compound; space group; system; theory; remark; E_form [eV]
Cd5HgS3Se3; P3m1; neutral native Cd interstitial (Cd_i), 36-atom cell, from the pure elements; LDA; doubtful: it includes the strain energy of another functional's geometry; 0.88
Mg4Pd3Au; R-3m; neutral vacant Pd site (Va_Pd) (site 2 of 2), 32-atom cell, from the pure elements; r2SCAN+SOC; doubtful: it includes the strain energy of another functional's geometry; 1.31
Hf4ZrSe5Te5; P3m1; neutral vacant Hf site (Va_Hf) (site 2 of 4), 45-atom cell, from the pure elements; LDA; doubtful: it includes the strain energy of another functional's geometry; 4.51
NaLiNb2Se4; P-3m1; neutral native Nb interstitial (Nb_i), 32-atom cell, from the pure elements; r²SCAN; -; 4.26